{"formula": "AgMnInF₆ (silver manganese indium fluoride)", "sg": "P321, #150", "xc": "PBE+U", "magnetic moment [μB/atom]": 0.56}
{"formula": "V2TaNbO8", "sg": "Immm", "case": "+1.6% uniaxial strain along [001]", "xc": "rSCAN", "magnetic moment [μB/atom]": 0.33}
{"formula": "Fe-Co-Ni compound Fe₃Co₂Ni₇", "sg": "P4̄m2, #115", "case": "(001) in-plane biaxial strain of +2.4%", "xc": "revPBE", "magnetic moment [μB/atom]": 1.34}
{"formula": "Na2MnO3", "sg": "C2/m", "xc": "PBE", "remark": "not the ground state", "magnetic moment [μB/atom]": 0.50}